DFT results

Crystal & Case & Functional & Remark & Instantaneous penetration depth of the projectile at 42.3 fs [Å] & Instantaneous penetration depth of the projectile at 58.6 fs [Å] & Instantaneous penetration depth of the projectile at 74.4 fs [Å] & Instantaneous penetration depth of the projectile at 89.1 fs [Å] & Instantaneous penetration depth of the projectile at 117 fs [Å] & Instantaneous penetration depth of the projectile at 130.8 fs [Å] \\
\hline
reconstructed bare β-Si$_{3}$N$_{4}$(0001) & one impact of a neutral 25 eV Ar atom, normally incident, aimed 1.78 Å from N at depth 0.8 Å and 0.46 Å from Si at depth 1.9 Å, substrate temperature 0 K, depths relative to the highest substrate atom, negative above it & r²SCAN molecular dynamics & one trajectory, not a mean & 0.73 & 0.37 & -0.17 & -0.77 & -2.01 & -2.64 \\